Computed values

Compound; Symmetry; Case; Functional; Result; lab value
AlGa3In4Sb8; Pm, monoclinic; neutral In antisite on the Ga site (site 2 of 3), supercell size: 32 atoms, reference: pure elements; PET-OMAD-S+D3(BJ) (machine-learned potential); ΔE_f 0.19 eV; -
Cr4Te8V; P-3m1, trigonal; -; PBEsol+DMFT; "largest screened d-shell local moment in the paramagnetic phase 3.194 μ_B; largest instantaneous d-shell magnetic moment 3.440 μ_B"; -
C4HfNbTa2; Pmm2, orthorhombic; substitutional Sn impurity at the Ta site (site 2 of 2), sublattice concentration 1/8; HSE06; density of states within about 0.4 eV of the Fermi energy 0.235 states/eV per atom; -
Li2SrSiO4; I-42m; neutral Li vacancy, 32-atom cell; HSE06; "calculated maximum bandgap in the neighbourhood of the Fermi energy 6.483 eV; calculated ε(lowest unoccupied) − ε(highest occupied) 0.160 eV; total magnetization of the cell 1 μ_B; maximum site-projected spin moment 0.142 μ_B"; -
lithium niobate-type magnesium titanium trioxide; -; -; HSE06; "calculated maximum bandgap in the neighbourhood of the Fermi energy 5.139 eV; calculated ε(lowest unoccupied) − ε(highest occupied) 5.139 eV"; MgTiO3 (R-3): band gap 3.7 eV (298 K)
In5RbS8; C2/m, monoclinic; substitutional Cl impurity at the S site (site 4 of 4), sublattice concentration 1/16; MACE-MPA-0 (machine-learned potential); energy of substitution -0.85 eV; -
CoSiSr; P4/nmm, tetragonal; (100) face, 9.7 Å thick film; HSE06; calculated VBM–CBM gap 0.00 eV; -
AlLaPtSi2; I4mm, tetragonal; -; r2SCAN; cell volume per atom 19.1 Å3/atom; -
AlGaSe8W2; Cm, monoclinic; -; r2SCAN; bulk modulus 56 GPa; -
Mo2S3Se; Pmc21; sheet, 2 layers; r2SCAN+D3(BJ)-ATM; energy of cleavage 0.34 J m⁻²; -
molybdenum mononitride (MoN); P6_3/mmc, hexagonal; substitutional Zn impurity at the Mo site (site 1 of 2), x_Zn = 25%; r2SCAN; "length of lattice vector a 2.873 Å; lattice constant c 11.11 Å; doped-site bond distance d_avg, averaged over the 6 nearest neighbours 2.184 Å; lattice volume change on a per-atom basis -0.621 %"; -
In2MgPo4; I-4, tetragonal; substitutional Cd impurity at the Mg site, sublattice concentration 1/5; PET-MAD-S 1.6 (machine-learned potential); energy of substitution 0.74 eV; -